- hexagonal SrAgAs in P63/mmc, (10-12) surface: r²SCAN+rVV10 ionization potential 3.4 eV
- fluorite-type SnO2 in Fm-3m, (311) surface: GGA-PBE ionization potential 7.7 eV [measured: SnO2 (P42/mnm): ionisation energy 8.6 eV]
- rhombohedral CaUO4 in R-3m, (01-12) surface: r²SCAN ionization potential 6.8 eV
- triclinic Na3TaI2F6 in P-1, (001) surface: r²SCAN+rVV10 ionization potential 6.5 eV